Calculated properties

AlN(0001), with three F for every four top Al atoms, after adsorbing 6.0 HF per nm², 1.00 nm² cell by r²SCAN+rVV10 (remark: a rebuilt layer, which a real surface needn't reach; from a provisional projection; the polar slab has an unscreened field) => mean ICOHP of the intact back bonds to Al before the modification (lifted surface N bonded to 3 H of the added atoms) -5.81 eV, mean ICOHP of the intact back bonds to Al after the modification (lifted surface N bonded to 3 H of the added atoms) -4.58 eV